DFT results

rev-vdW-DF2 run on the reaction Si3H8* → SiH3SiH2SiH2* + H* on Si-terminated Mo3Si(110) precovered with 17.0 O per nm², 1.35 nm² cell (remark: the layer has a lower arrangement that the search missed; the surface itself rearranges; counts from the reactant's rearranged layer; the top may be too high, as its layer is in a higher form than the reactant's; the search may have missed a lower arrangement of the layer; may include a further rebuilding of the surface; a lower path, on which other bonds change too, may exist) finished: r(Si···H) of the scissile bond in the transition structure = 1.98 Å, imaginary frequency of the transition state (magnitude, rigid slab) = 28 1/cm, net QTAIM charge on the adsorbate in the transition state = 0.03 e, ZPVE correction to the forward barrier height = -0.08 eV
r²SCAN on HSE06 geometries run on monoclinic HfO2, Ca(Hf)–C(O), charge -1, spin 1/2, on the O site with 3 Hf at a mean 2.08 Å, about C1 symmetry, nucleus: Hf with 7 O at 2.04 to 2.23 Å, 3.11 Å from the atom with the most spin finished: integrated spin magnetization in the atom's Voronoi volume = 0.011 electrons
HSE06 on r²SCAN+rVV10 geometries run on Ti-doped orthorhombic Pbcn Hf0.5Zr0.5O2 with 12.5% of cation sites doped, -2% biaxial strain relative to the polar phase's (001) plane, lowest-energy orientation for this phase, one Hf14Zr14Ti4O64 SQS cell (remark: not checked against measurements) finished: top of the occupied states relative to that of the polar orthorhombic Pca2_1 film, anion-aligned = -0.39 eV, CBO with respect to the polar Pca21 film, aligned at the anions = 0.04 eV
r²SCAN on HSE06 geometries run on 4H-SiC, S(C)–S(C), 4H polytype, charge +1, spin 1/2, on the hexagonal site of C and the quasi-cubic site of C, about Cs symmetry, nucleus: C with 4 Si at 1.88 to 1.89 Å, 3.56 Å from the atom with the most spin, mean of 2 alike finished: integrated spin magnetization in the atom's Voronoi volume = 0.005 electrons
HISS run on interstitial O near the interface of Al2O3 on cation-terminated In0.5Ga0.5As(001), 0.8 Å into the In0.5Ga0.5As from interface 2, the lower cation-terminated (001) face of In0.5Ga0.5As against Al2O3, bonded to 1 As + 1 In at charge 0, bonded to 1 Ga + 2 In at charge -2 (remark: one site in one model; the same calculation in HSE06 missed its lab check) finished: U_eff = E(q+1) + E(q−1) − 2E(q) at q = -1 = -2.22 eV
HSE06 hybrid DFT run on Ga vacancy near the interface of coherently strained In0.5Ga0.5As on InP(001), in In0.5Ga0.5As, 8.1 Å from interface 1, bonded to 4 As atoms (remark: one site in one model; the defect moves or rebonds away from this site) finished: net spin moment of the cell at charge +1 = 0.00 μ_B, R_min(As-As) across the vacancy (charge +1) = 2.48 Å
DFT (PBEsol) run on orthorhombic ZrSi2 (space group No. 63), added P atom, in a Si site, the original Si pushed off it (remark: not checked against measurements; a host atom left its site as it relaxed) finished: E_f − E_f,min for P sites, Zr-rich limit bounded by zero native defect formation energy = 4.13 eV, E_f − E_f,min for P sites, Si-rich limit bounded by zero native defect formation energy = 2.34 eV, formation energy relative to the most stable P site, at the midpoint of the chemical potential range = 3.22 eV
rev-vdW-DF2 run on the reaction MoO2(acac)2* → MoO(acac)2* + O* on Mo(110) precovered with 4.6 O per nm², 1.75 nm² cell, acac: acetylacetonate (remark: this method missed its lab check on clean surfaces' barriers; the barrier may be too high, as the path starts above the reactants' lowest state; the saddle has no imaginary mode on a rigid slab; it binds differently on the clean surface) finished: coverage-induced shift of the transition-state energy from its clean-surface value, both relative to the gas phase = 0.87 eV
ωB97M-V//ωB97X-D3(BJ) run on gas-phase ion-pair formation e⁻ + Co(EtCp)F → CoF⁻ + EtCp⁺ + e⁻ (remark: not checked against measurements; a ground state's spin is unsure) finished: thermodynamic threshold (T = 0 K) = 10.00 eV
rev-vdW-DF2 run on CH2CHCHCH* + O* → CH2CHCCH* + OH* on Ir(100) (remark: not checked against measurements) finished: reaction energy at infinite separation of the adsorbed species = -0.36 eV
r²SCAN+rVV10 run on H-terminated Ge(111) (one H per surface Ge atom), etch step (*Ge)Ge(OH)3 + HF(g) → *GeH + GeF(OH)3(g) (HF breaking the last Ge-Ge back bond; once the site has reacted with 2 H2O), periodic slab with a lateral area of 1.25 nm² finished: Ge-F distance at the transition state (a bond that the reaction forms) = 2.19 Å, Ge-H distance at the transition state (a bond that the reaction forms) = 1.84 Å, scissile F–H bond length in the transition structure = 1.33 Å, TS bond distance of the Ge–Ge bond cleaved in the reaction = 2.92 Å, TS imag. freq. (lower limit) = 1099 1/cm
r2SCAN meta-GGA run on α-Ga2O3 (R-3c) with W on 3.12% of the Ga sites (1.3×10²¹ cm⁻³), periodic array of neutral dopants, at the undoped r2SCAN lattice, site symmetry 3, no spin-orbit coupling (remark: not checked against measurements) finished: total magnetic moment per dopant = 2.93 μ_B, spin magnetic moment at the W site = 2.22 μ_B, contribution of W's neighbours to the magnetic moment = 0.13 μ_B
ωB97M-V/SMD//B3LYP-D4 run on reaction of OH⁻(aq) with the low-k SiOCH model cluster Si(CH3)(OH)2-OSiH3 that cleaves the Si–O bond, 2 additional explicit water molecules, 1 M etchant, associative mechanism (remark: this method missed its lab check; the change with temperature is unreliable) finished: free energy of activation ΔG_act (80 °C, max. rise from reactants or any prior minimum) = 55.7 kJ/mol, log10 of the pseudo-first-order Eyring rate constant per bond in s⁻¹ at 80 °C and 1 mol/L etchant = 4.6
ωB97M-V//ωB97X-D3(BJ) run on protolytic elimination of HBr from MoBr4 + HCl to form MoBr3Cl in the gas phase (remark: this method missed its lab check on transition metals' reaction enthalpies) finished: reaction enthalpy ΔHr (298 K) = 5.7 kJ/mol, molar Gibbs energy change on reaction at 100 °C and a pressure of 1 bar = -0.2 kJ/mol, molar Gibbs energy change on reaction at 200 °C and a pressure of 1 bar = -2.0 kJ/mol, molar Gibbs energy change on reaction at 300 °C and a pressure of 1 bar = -3.8 kJ/mol, molar Gibbs energy change on reaction at 400 °C and a pressure of 1 bar = -5.6 kJ/mol
DFT-LDA run on parallel bilayer MoSi2N4, stacking halfway between AbBcBbA BcCaCcB and AbBcBbA CaAbAaC (sites lettered from the bottom, anions in capitals), compressive normal stress of 2 GPa across the layers, letters run bottom to top, capital letters denote anions (remark: not checked against measurements) finished: energy (enthalpy) relative to AbBcBbA BcCaCcB stacking = 17.96 meV per unit cell, interlayer spacing d (between the facing atomic planes) = 2.885 Å
r2SCAN meta-GGA run on Ti2N (space group P42/mnm), Rh migration by the interstitial mechanism finished: magnetic moment of Rh at the transition state = 0 μ_B, defect relaxation volume in the saddle-point configuration = 14.1 Å^3, minimum Rh-Ti distance at the transition state = 2.15 Å, minimum Rh-N distance at the transition state = 2.56 Å
r2SCAN meta-GGA run on hexagonal Ti (space group No. 194), (10-11) slab, surface relaxed with 1×1 periodicity, 15.6 Å slab terminated at a 1.86 Å interplanar gap, Ti lying 0.40 Å inward of the highest surface atom (remark: in r2SCAN the structure is unstable, or nearly so, even before it's strained; r2SCAN probably overstates the clean faces' magnetism) finished: vertical shift from the bulk lattice site (positive towards the vacuum) = -0.13 Å, displacement parallel to the surface from the ideal bulk site = 0.03 Å, closest Ti–Ti separation = 2.789 Å, magnetic moment on the atom = 0.41 μ_B
rev-vdW-DF2 run on reaction SiN(CH2CH(CH3)(O))(CH3)2* → dmap* + Si* on Ni(111), dmap: 1-dimethylamino-2-propoxide finished: r(N···Si) of the scissile bond in the transition structure = 3.06 Å, imaginary frequency of the transition state (magnitude, rigid slab) = 88 1/cm, net QTAIM charge on the adsorbate in the transition state = 0.06 e, ZPVE correction to the forward barrier height = -0.06 eV
r2SCAN meta-GGA run on amorphous mixed oxide of indium, gallium and zinc in the atomic proportions 2:3:1, O atom (bonded to 2 In and 1 Ga; 2.79 Å from the defect) at an O vacancy (charge 0; the missing O was bonded to 2 Ga and 1 Zn; nearest metals Ga at 1.5 Å, Zn at 1.8 Å, In at 2.5 Å, Ga at 3.0 Å and Zn at 3.2 Å) (remark: such values missed their lab check; a learned potential made the glass) finished: ¹⁷O C_Q = 6.32 MHz, electric-field-gradient (EFG) asymmetry η = 0.74
r2SCAN meta-GGA run on 2H-MoS2 (space group P63/mmc), O on S's site next to O on S's site, 2H polytype, at the measured lattice, charge 0, D3h symmetry, local vibrational mode: the highest of 4, shared by the defect's O and O finished: change in harmonic vibrational wavenumber when oxygen-18 replaces both oxygen-16 atoms of the defect = -37.2 1/cm
r²SCAN+rVV10 run on single F atom on pristine freestanding graphene (remark: barely checked against measurements) finished: binding energy at the most stable site (relative to the free atom, positive if bound) = 1.51 eV, deepest-site energy with respect to half a F2 molecule = -0.67 eV
r2SCAN meta-GGA run on Ga2O3 in the amorphous state, Ga atom (bonded to 5 O; 2.53 Å from the defect) at interstitial H (charge -1; as a hydroxyl; nearest metals Ga at 2.5 Å, Ga at 2.5 Å, Ga at 2.8 Å, Ga at 2.9 Å and Ga at 3.1 Å) (remark: such values missed their lab check; a learned potential made the glass; metals trap two of the electrons) finished: nuclear quadrupole coupling constant C_Q of ⁷¹Ga = -22.2 MHz, electric-field-gradient (EFG) asymmetry η = 0.63
BEEF-vdW on rescaled rev-vdW-DF2 geometries run on Rh-substituted Cu(110) (one host atom replaced in the top layer) (remark: the same calculation in rev-vdW-DF2 missed its lab check on pure metals) finished: formation energy of substitutional Rh on the Cu site (referenced to the elemental solids) = 0.53 eV, energy of the impurity at this site relative to the same kind of site 3.7 Å deep (negative means more stable here) = 0.65 eV
DFT-LDA run on Zn-Hf co-doped wurtzite AlN with 16.7% Zn and 16.7% Hf on the cation sites, biaxially strained (+2%) (0001) film, single Al32Zn8Hf8N48 SQS, coherent polarization reversal through the layered hexagonal phase (remark: the same calculation in r2SCAN+rVV10 missed its lab check; real films switch at far lower fields) finished: intrinsic coercive field from max. dE/dP along the path, forward switching = 17.8 MV/cm, Ec,int from the path's maximum slope, backward direction = 17.4 MV/cm